compound & system & functional & remark & result \\
\hline
α-cristobalite SiO2(101) with a single-silanol surface concentration of 4.9 × 10¹⁴ cm⁻² & reaction O-Mg(C5H5)* + N2H4 → O-Mg(NHNH2)* + CpH (co-reactant's ligand exchange; following O-H* + MgCp2 → O-Mg(C5H5)* + CpH; the grafted Mg is bonded to one O and one OH of the surface), slab area 1.63 nm² per cell & transition-state theory on HSE06-D3(BJ)//r2SCAN+rVV10 with a ωB97M-V cluster correction & r2SCAN+rVV10 missed its lab check on barriers; a lower path may exist & base-10 logarithm of the forward reaction rate constant (s⁻¹) from the adsorbed complex at 400 °C 3.0 \\
hydrogen-terminated Si(111) surface & reaction GeH3SiH3(g) + H* → SiH3* + GeH4(g) (exchange with a surface group; the molecule's Si atom gives one of its own H atoms to the leaving group, and takes the surface's) at a surface Si atom, slab area 1.15 nm² per cell & transition-state theory on HSE06-D3(BJ)//r2SCAN+rVV10 with a ωB97M-V cluster correction & not checked against measurements & base-10 logarithm of the forward reaction rate constant (s⁻¹) from the adsorbed complex at 800 °C 3.4 \\
β-Si3N4(0001) surface with 6.0 NH2/nm² and 6.0 NH/nm² & reaction N-Zr(C5H5)(NH2)(NMe2)* + NH3 → N-Zr(C5H5)(NH2)2* + HNMe2 (co-reactant's ligand exchange; following N-H* + ZrCp(NMe2)3 → N-Zr(C5H5)(NMe2)2* + HNMe2 and then N-Zr(C5H5)(NMe2)2* + NH3 → N-Zr(C5H5)(NH2)(NMe2)* + HNMe2; the grafted Zr is bonded to one NH of the surface), slab area 1.50 nm² per cell & transition-state theory on rev-vdW-DF2//r2SCAN+rVV10 & r2SCAN+rVV10 missed its lab check on barriers & base-10 logarithm of the forward reaction rate constant (s⁻¹) from the adsorbed complex at 300 °C 5.0; base-10 logarithm of the forward reaction rate constant (s⁻¹) from the adsorbed complex at 400 °C 6.2 \\
Ge(100)-(2×1) with one SH and one H on each dimer, all SH on the same side of the dimer row & etch step (*Ge)2(*GeH)Ge(SH) + HF(g) + H2O(g) → (*Ge)2(*GeH)GeF + H2O(g) + H2S(g) (HF replacing SH, with H2O as the proton's relay), site Ge with starting Ge–S and Ge–Ge distances of 2.26 and 2.45, 2.46, 2.50 Å, cell 1.28 nm² & transition-state theory on rev-vdW-DF2//r2SCAN+rVV10 & r2SCAN+rVV10 missed its lab check on barriers; the products lie above the transition state & log10 of the surface reaction rate constant in s⁻¹ at 25 °C, from the adsorbed state -3.6; log10 of the surface reaction rate constant in s⁻¹ at 250 °C, from the adsorbed state 2.9; log10 of the surface reaction rate constant in s⁻¹ at 600 °C, from the adsorbed state 6.3 \\